Computed values

With rev-vdW-DF2, we obtain for the reaction Ru(chd)(CO)* → Ru(chd)* + CO* on Ru(10-11) (chd: 1,3-cyclohexadiene) (remark: the barrier may be far too high, as the path may not begin at the reactant's lowest pose) a r(Ru···C) of the scissile bond in the transition structure of 2.85 angstrom, a transition-state imaginary-mode wavenumber with immobile slab atoms, sign dropped of 16 cm^-1, a net atomic Bader charges summed over the adsorbate in the transition state of -0.21 e and a change in forward activation energy on including zero-point energy of 0.09 eV.